Calculated properties

We ran DFT (LDA) on a bilayer of PtSSe (Se-Pt-S from the bottom) on GaS in AbbA CbA stacking (sites lettered from the bottom, anions in capitals, strained to a common lattice) (remark: not checked against measurements) and found that its energy relative to AbbA BaC stacking is 3.89 meV per unit cell, its interlayer spacing between the facing atomic planes is 2.953 Å, its electrostatic potential step (vacuum above minus below) is -843.7 mV, its interlayer shear mode of rigid layers is 17.0 cm-1 and its interlayer breathing mode of rigid layers is 24.1 cm-1.